Computed values

Ba2ScTaO6 (P4/mmm)
functional: PBE
remark: doubtful
conduction-band effective mass: 0.45 m_e

Bi2S3, sheet
functional: PBEsol
conduction-band effective mass: 0.14 m_e